1. SrMg$_{4}$O$_{5}$ in #59: PET-MAD, harmonic, on a structure that the potential relaxed and DFT didn't minimum optical mode frequency at Γ from a machine-learning force field (MLFF, imaginary modes negative) 11 cm⁻¹, highest zone-centre mode wavenumber from an ML force field neglecting LO/TO splitting 691 cm⁻¹, minimum phonon frequency over cell-doubling q-points with a machine-learned interatomic potential (negative values denote imaginary frequencies) 5 cm⁻¹, largest imaginary phonon frequency from a machine-learning potential (given as negative, 0 if none) 0 cm⁻¹, MLIP maximum phonon frequency 691 cm⁻¹, MLIP-predicted mean phonon wavenumber 358 cm⁻¹
2. SmAgUO$_{5}$ in #14: PET-OMat, harmonic, on a structure that the potential relaxed and DFT didn't minimum optical mode frequency at Γ from a machine-learning force field (MLFF, imaginary modes negative) 16 cm⁻¹, highest zone-centre mode wavenumber from an ML force field neglecting LO/TO splitting 752 cm⁻¹, minimum phonon frequency over cell-doubling q-points with a machine-learned interatomic potential (negative values denote imaginary frequencies) 14 cm⁻¹, largest imaginary phonon frequency from a machine-learning potential (given as negative, 0 if none) 0 cm⁻¹, MLIP maximum phonon frequency 760 cm⁻¹, MLIP-predicted mean phonon wavenumber 272 cm⁻¹
3. Ti$_{2}$AuGa in #139: PET-OMat, harmonic, on a structure that the potential relaxed and DFT didn't minimum optical mode frequency at Γ from a machine-learning force field (MLFF, imaginary modes negative) 113 cm⁻¹, highest zone-centre mode wavenumber from an ML force field neglecting LO/TO splitting 238 cm⁻¹, minimum phonon frequency over cell-doubling q-points with a machine-learned interatomic potential (negative values denote imaginary frequencies) 55 cm⁻¹, largest imaginary phonon frequency from a machine-learning potential (given as negative, 0 if none) 0 cm⁻¹, MLIP maximum phonon frequency 253 cm⁻¹, MLIP-predicted mean phonon wavenumber 149 cm⁻¹
4. CaGaSb2 in Pbam: PET-MAD, harmonic, on a structure that the potential relaxed and DFT didn't minimum optical mode frequency at Γ from a machine-learning force field (MLFF, imaginary modes negative) 8 cm⁻¹, highest zone-centre mode wavenumber from an ML force field neglecting LO/TO splitting 205 cm⁻¹, minimum phonon frequency over cell-doubling q-points with a machine-learned interatomic potential (negative values denote imaginary frequencies) 13 cm⁻¹, largest imaginary phonon frequency from a machine-learning potential (given as negative, 0 if none) 0 cm⁻¹, MLIP maximum phonon frequency 209 cm⁻¹, MLIP-predicted mean phonon wavenumber 125 cm⁻¹
5. TiInC in #59: PET-MAD, harmonic, on a structure that the potential relaxed and DFT didn't minimum optical mode frequency at Γ from a machine-learning force field (MLFF, imaginary modes negative) 2 cm⁻¹, highest zone-centre mode wavenumber from an ML force field neglecting LO/TO splitting 647 cm⁻¹, minimum phonon frequency over cell-doubling q-points with a machine-learned interatomic potential (negative values denote imaginary frequencies) 1 cm⁻¹, MLIP maximum phonon frequency 703 cm⁻¹
6. ZnHfO$_{3}$ in #7: PET-MAD, harmonic, on a structure that the potential relaxed and DFT didn't minimum optical mode frequency at Γ from a machine-learning force field (MLFF, imaginary modes negative) 27 cm⁻¹, highest zone-centre mode wavenumber from an ML force field neglecting LO/TO splitting 781 cm⁻¹, minimum phonon frequency over cell-doubling q-points with a machine-learned interatomic potential (negative values denote imaginary frequencies) 12 cm⁻¹, largest imaginary phonon frequency from a machine-learning potential (given as negative, 0 if none) 0 cm⁻¹, MLIP maximum phonon frequency 781 cm⁻¹, MLIP-predicted mean phonon wavenumber 348 cm⁻¹
7. Hf2SnO6 in P21/c: PET-MAD, harmonic, on a structure that the potential relaxed and DFT didn't minimum optical mode frequency at Γ from a machine-learning force field (MLFF, imaginary modes negative) 31 cm⁻¹, highest zone-centre mode wavenumber from an ML force field neglecting LO/TO splitting 786 cm⁻¹, minimum phonon frequency over cell-doubling q-points with a machine-learned interatomic potential (negative values denote imaginary frequencies) 15 cm⁻¹, largest imaginary phonon frequency from a machine-learning potential (given as negative, 0 if none) 0 cm⁻¹, MLIP maximum phonon frequency 790 cm⁻¹, MLIP-predicted mean phonon wavenumber 371 cm⁻¹
8. LaBiPdS$_{5}$ in #4: PET-MAD, harmonic, on a structure that the potential relaxed and DFT didn't minimum optical mode frequency at Γ from a machine-learning force field (MLFF, imaginary modes negative) 34 cm⁻¹, highest zone-centre mode wavenumber from an ML force field neglecting LO/TO splitting 439 cm⁻¹, minimum phonon frequency over cell-doubling q-points with a machine-learned interatomic potential (negative values denote imaginary frequencies) 19 cm⁻¹, largest imaginary phonon frequency from a machine-learning potential (given as negative, 0 if none) 0 cm⁻¹, MLIP maximum phonon frequency 439 cm⁻¹, MLIP-predicted mean phonon wavenumber 183 cm⁻¹
9. Ta$_{4}$Si$_{3}$ in #140: PET-MAD, harmonic, on a structure that the potential relaxed and DFT didn't minimum optical mode frequency at Γ from a machine-learning force field (MLFF, imaginary modes negative) 38 cm⁻¹, highest zone-centre mode wavenumber from an ML force field neglecting LO/TO splitting 514 cm⁻¹, minimum phonon frequency over cell-doubling q-points with a machine-learned interatomic potential (negative values denote imaginary frequencies) 19 cm⁻¹, largest imaginary phonon frequency from a machine-learning potential (given as negative, 0 if none) 0 cm⁻¹, MLIP maximum phonon frequency 514 cm⁻¹, MLIP-predicted mean phonon wavenumber 221 cm⁻¹
10. Sc$_{2}$SnGe in #12: PET-MAD, harmonic, on a structure that the potential relaxed and DFT didn't minimum optical mode frequency at Γ from a machine-learning force field (MLFF, imaginary modes negative) 24 cm⁻¹, highest zone-centre mode wavenumber from an ML force field neglecting LO/TO splitting 275 cm⁻¹, minimum phonon frequency over cell-doubling q-points with a machine-learned interatomic potential (negative values denote imaginary frequencies) 14 cm⁻¹, largest imaginary phonon frequency from a machine-learning potential (given as negative, 0 if none) 0 cm⁻¹, MLIP maximum phonon frequency 275 cm⁻¹, MLIP-predicted mean phonon wavenumber 164 cm⁻¹
11. AlSnO$_{2}$ in #1: PET-MAD, harmonic, on a structure that the potential relaxed and DFT didn't minimum optical mode frequency at Γ from a machine-learning force field (MLFF, imaginary modes negative) 6 cm⁻¹, highest zone-centre mode wavenumber from an ML force field neglecting LO/TO splitting 852 cm⁻¹, minimum phonon frequency over cell-doubling q-points with a machine-learned interatomic potential (negative values denote imaginary frequencies) 4 cm⁻¹, largest imaginary phonon frequency from a machine-learning potential (given as negative, 0 if none) 0 cm⁻¹, MLIP maximum phonon frequency 852 cm⁻¹, MLIP-predicted mean phonon wavenumber 377 cm⁻¹
12. ScNi4Si3 in Amm2: PET-MAD, harmonic, on a structure that the potential relaxed and DFT didn't minimum optical mode frequency at Γ from a machine-learning force field (MLFF, imaginary modes negative) 26 cm⁻¹, highest zone-centre mode wavenumber from an ML force field neglecting LO/TO splitting 523 cm⁻¹, minimum phonon frequency over cell-doubling q-points with a machine-learned interatomic potential (negative values denote imaginary frequencies) 13 cm⁻¹, largest imaginary phonon frequency from a machine-learning potential (given as negative, 0 if none) 0 cm⁻¹, MLIP maximum phonon frequency 525 cm⁻¹, MLIP-predicted mean phonon wavenumber 246 cm⁻¹
13. BiSc2AlTe5 in Pm: PET-MAD, harmonic, on a structure that the potential relaxed and DFT didn't minimum optical mode frequency at Γ from a machine-learning force field (MLFF, imaginary modes negative) 7 cm⁻¹, highest zone-centre mode wavenumber from an ML force field neglecting LO/TO splitting 394 cm⁻¹, minimum phonon frequency over cell-doubling q-points with a machine-learned interatomic potential (negative values denote imaginary frequencies) 4 cm⁻¹, largest imaginary phonon frequency from a machine-learning potential (given as negative, 0 if none) 0 cm⁻¹, MLIP maximum phonon frequency 394 cm⁻¹, MLIP-predicted mean phonon wavenumber 131 cm⁻¹
14. NdAlBi2 in P6/mmm: PET-OMat, harmonic, on a structure that the potential relaxed and DFT didn't minimum optical mode frequency at Γ from a machine-learning force field (MLFF, imaginary modes negative) -18 cm⁻¹, highest zone-centre mode wavenumber from an ML force field neglecting LO/TO splitting 400 cm⁻¹, minimum phonon frequency over cell-doubling q-points with a machine-learned interatomic potential (negative values denote imaginary frequencies) -42 cm⁻¹, largest imaginary phonon frequency from a machine-learning potential (given as negative, 0 if none) -42 cm⁻¹, MLIP maximum phonon frequency 402 cm⁻¹
15. Y$_{4}$FeAs$_{4}$O in #107: PET-OMat, harmonic, on a structure that the potential relaxed and DFT didn't minimum optical mode frequency at Γ from a machine-learning force field (MLFF, imaginary modes negative) 5 cm⁻¹, highest zone-centre mode wavenumber from an ML force field neglecting LO/TO splitting 504 cm⁻¹, minimum phonon frequency over cell-doubling q-points with a machine-learned interatomic potential (negative values denote imaginary frequencies) 2 cm⁻¹, largest imaginary phonon frequency from a machine-learning potential (given as negative, 0 if none) 0 cm⁻¹, MLIP maximum phonon frequency 628 cm⁻¹, MLIP-predicted mean phonon wavenumber 171 cm⁻¹
16. Hf3MoN6 in Ibca: PET-MAD, harmonic, on a structure that the potential relaxed and DFT didn't minimum optical mode frequency at Γ from a machine-learning force field (MLFF, imaginary modes negative) 75 cm⁻¹, highest zone-centre mode wavenumber from an ML force field neglecting LO/TO splitting 796 cm⁻¹, minimum phonon frequency over cell-doubling q-points with a machine-learned interatomic potential (negative values denote imaginary frequencies) 64 cm⁻¹, largest imaginary phonon frequency from a machine-learning potential (given as negative, 0 if none) 0 cm⁻¹, MLIP maximum phonon frequency 813 cm⁻¹, MLIP-predicted mean phonon wavenumber 382 cm⁻¹
17. BaFe$_{2}$GeSe$_{6}$ in #90: PET-OMat, harmonic, on a structure that the potential relaxed and DFT didn't minimum optical mode frequency at Γ from a machine-learning force field (MLFF, imaginary modes negative) -26 cm⁻¹, highest zone-centre mode wavenumber from an ML force field neglecting LO/TO splitting 311 cm⁻¹, minimum phonon frequency over cell-doubling q-points with a machine-learned interatomic potential (negative values denote imaginary frequencies) -26 cm⁻¹, largest imaginary phonon frequency from a machine-learning potential (given as negative, 0 if none) -26 cm⁻¹, MLIP maximum phonon frequency 311 cm⁻¹
18. BaAl$_{2}$ZrO$_{6}$ in #15: PET-MAD, harmonic, on a structure that the potential relaxed and DFT didn't minimum optical mode frequency at Γ from a machine-learning force field (MLFF, imaginary modes negative) 56 cm⁻¹, highest zone-centre mode wavenumber from an ML force field neglecting LO/TO splitting 849 cm⁻¹, minimum phonon frequency over cell-doubling q-points with a machine-learned interatomic potential (negative values denote imaginary frequencies) 44 cm⁻¹, largest imaginary phonon frequency from a machine-learning potential (given as negative, 0 if none) 0 cm⁻¹, MLIP maximum phonon frequency 887 cm⁻¹, MLIP-predicted mean phonon wavenumber 394 cm⁻¹
19. Ta$_{2}$NiO$_{4}$Se$_{2}$ in #25: PET-OMat, harmonic, on a structure that the potential relaxed and DFT didn't minimum optical mode frequency at Γ from a machine-learning force field (MLFF, imaginary modes negative) -2216 cm⁻¹, highest zone-centre mode wavenumber from an ML force field neglecting LO/TO splitting 4462 cm⁻¹
20. SrGaO in #166: PET-MAD, harmonic, on a structure that the potential relaxed and DFT didn't minimum optical mode frequency at Γ from a machine-learning force field (MLFF, imaginary modes negative) 110 cm⁻¹, highest zone-centre mode wavenumber from an ML force field neglecting LO/TO splitting 428 cm⁻¹, minimum phonon frequency over cell-doubling q-points with a machine-learned interatomic potential (negative values denote imaginary frequencies) 58 cm⁻¹, largest imaginary phonon frequency from a machine-learning potential (given as negative, 0 if none) 0 cm⁻¹, MLIP maximum phonon frequency 434 cm⁻¹, MLIP-predicted mean phonon wavenumber 203 cm⁻¹
21. FeGaB in #65: PET-OMat, harmonic, on a structure that the potential relaxed and DFT didn't minimum optical mode frequency at Γ from a machine-learning force field (MLFF, imaginary modes negative) 67 cm⁻¹, highest zone-centre mode wavenumber from an ML force field neglecting LO/TO splitting 899 cm⁻¹, minimum phonon frequency over cell-doubling q-points with a machine-learned interatomic potential (negative values denote imaginary frequencies) 40 cm⁻¹, largest imaginary phonon frequency from a machine-learning potential (given as negative, 0 if none) 0 cm⁻¹, MLIP maximum phonon frequency 907 cm⁻¹, MLIP-predicted mean phonon wavenumber 324 cm⁻¹
22. YGa3O6 in P42/nmc: PET-MAD, harmonic, on a structure that the potential relaxed and DFT didn't minimum optical mode frequency at Γ from a machine-learning force field (MLFF, imaginary modes negative) 43 cm⁻¹, highest zone-centre mode wavenumber from an ML force field neglecting LO/TO splitting 686 cm⁻¹, minimum phonon frequency over cell-doubling q-points with a machine-learned interatomic potential (negative values denote imaginary frequencies) 51 cm⁻¹, largest imaginary phonon frequency from a machine-learning potential (given as negative, 0 if none) 0 cm⁻¹, MLIP maximum phonon frequency 730 cm⁻¹, MLIP-predicted mean phonon wavenumber 361 cm⁻¹
23. Sr$_{3}$La$_{2}$Sb$_{4}$ in #92: PET-MAD, harmonic, on a structure that the potential relaxed and DFT didn't minimum optical mode frequency at Γ from a machine-learning force field (MLFF, imaginary modes negative) 19 cm⁻¹, highest zone-centre mode wavenumber from an ML force field neglecting LO/TO splitting 151 cm⁻¹, minimum phonon frequency over cell-doubling q-points with a machine-learned interatomic potential (negative values denote imaginary frequencies) 18 cm⁻¹, largest imaginary phonon frequency from a machine-learning potential (given as negative, 0 if none) 0 cm⁻¹, MLIP maximum phonon frequency 155 cm⁻¹, MLIP-predicted mean phonon wavenumber 92 cm⁻¹
24. Sr2Nb2O5 in Cmcm: PET-MAD, harmonic, on a structure that the potential relaxed and DFT didn't minimum optical mode frequency at Γ from a machine-learning force field (MLFF, imaginary modes negative) 17 cm⁻¹, highest zone-centre mode wavenumber from an ML force field neglecting LO/TO splitting 646 cm⁻¹, minimum phonon frequency over cell-doubling q-points with a machine-learned interatomic potential (negative values denote imaginary frequencies) -78 cm⁻¹, largest imaginary phonon frequency from a machine-learning potential (given as negative, 0 if none) -78 cm⁻¹, MLIP maximum phonon frequency 739 cm⁻¹